Computed values

h-boron nitride, Be incorporated on the B sublattice neighboring B on the N site (Be(B)–B(N)), at the measured lattice, charge 0, spin 1/2, about Cs symmetry, nucleus: N with 3 B at 1.49 Å and 1 Be at 1.92 Å, 3.6 Å from the atom with the most spin / r2SCAN on HSE06 geometries (remark: in a test radical the isotropic part was over 25% off the all-electron value) / a_iso(¹⁴N): 2.82 MHz / axial part b of the ¹⁴N hyperfine interaction (A∥ = a_iso + 2b): 0.64 MHz